Simulation summary

Task: estimate the r2SCAN+U result for HfVO4 in C2/m (remark: the magnetic order is undecided).
Answer: maximum on-site magnetic moment 0.74 Bohr magnetons, spontaneous magnetization 0.15 T and E(lowest non-FM order) − E(FM) 0.0 meV per magnetic atom